O_3≡Si• defect near the SiO2/Si(001) interface (model 4), at a depth of 3.3 Å in amorphous SiO2 from interface 1 / HSE (remark: one site in one model; one charge is only metastable; this method missed its lab check) / 0/-1 CTL with respect to the VBM of Si: 2.10 eV / (0/-1) charge transition level below the CBM of Si: -0.97 eV / (0/-1) charge transition level above the VBM of amorphous SiO2: 5.57 eV / separation between the amorphous SiO2 conduction-band edge and the 0/-1 trap level, EC − Et: 1.90 eV
Si_2O≡Si• defect near the interface of the Al-doped HfO2/SiO2/Si(001) stack, interface 1 (SiO2 on the upper Si(001) face), 0.6 Å into the Si / HSE (remark: one site in one model; this method failed its lab check) / +1/0 CTL with respect to the VBM of Si: 0.30 eV / (+1/0) charge transition level below the CBM of Si: 0.82 eV / (+1/0) charge transition level above the VBM of amorphous SiO2: 3.91 eV / separation between the amorphous SiO2 conduction-band edge and the +1/0 trap level, EC − Et: 3.56 eV / (+1/0) charge transition level above the VBM of amorphous HfO2: 3.67 eV / separation between the amorphous HfO2 conduction-band edge and the +1/0 trap level, EC − Et: 1.89 eV